DFT-HSE06 run on Sr2Ga3Ge (space group Pmm2) finished: lowest optical phonon at the zone centre (negative if imaginary) = 56.23 cm⁻¹
GAM run on Cu2InGaS4 (space group I-4, tetragonal), +1.8% [001]/[110] shear strain finished: energy relative to the unstrained cell = 0.899 meV/atom, shear stress = 0.746 GPa
DFT-r2SCAN run on CuAl (space group Cmme, orthorhombic) finished: calculated band gap = 0.00 eV [experiment: CuAl (C2/m): band gap 0 eV (metallic, no gap)]
DFT-HSE06 run on HgZn3SeS3 (space group Pmm2, orthorhombic) finished: calculated band gap = 2.03 eV
TM run on TiTeH2 (space group R-3m) (remark: doubtful: it includes the strain energy of another functional's geometry) finished: energy of formation = -0.50 eV per atom
SevenNet-l3i5 (machine-learned potential) run on NbWMo4 (space group Cmmm, orthorhombic) (remark: without LO-TO splitting) finished: top optical phonon = 214 cm⁻¹
PET-MAD-S 1.6 (machine-learned potential) run on Ta2Nb (space group I4/mmm) finished: elastic constant C44 = 34.58 GPa, Poisson's ratio (Hill average) = 0.396, longitudinal speed of sound in a polycrystal = 3.422 km/s, transverse speed of sound in a polycrystal = 1.419 km/s, elastic Debye temperature = 181.7 K
DFT-PBEsol run on ZrNiAuAl (space group P-6m2, hexagonal) finished: energy of formation = -0.63 eV per atom
DFT-PBEsol run on Cd6PtAg (space group Amm2, orthorhombic) (remark: doubtful: it relaxed to a cell whose proportions differ from the given one's by over 8%) finished: energy of formation = -0.12 eV per atom
mBJ run on Pb4CdTeSe4 (space group I4/m) finished: mean electron mass = 0.24 electron masses
DFT-HSE06 run on Ba3Ca3Bi2SbH3 (space group R32, rhombohedral), at p = 2 GPa (remark: without LO-TO splitting) finished: top optical phonon = 898 cm⁻¹
rSCAN run on CaSrSTe (space group R3m, rhombohedral) finished: hole mass (harmonic mean over directions) = 0.442 m_e
DFT-r2SCAN run on SrSnS2 (space group P4/mmm, tetragonal), lattice parameters set to CaSnS2 values (remark: without LO-TO splitting) finished: top optical phonon = 278 cm⁻¹
DFT-PBEsol run on IrCuAl4 (space group P4/mcc) finished: bulk modulus = 115 GPa
DFT-PBEsol run on RbK4F5 (space group C2/m, monoclinic) finished: mean electron mass = 0.52 electron masses
PET-MAD-S 1.6 (machine-learned potential) run on YSi2 (space group P6/mmm, hexagonal), -0.8% uniaxial deformation along [0001] (remark: without LO-TO splitting) finished: top optical phonon = 396 cm⁻¹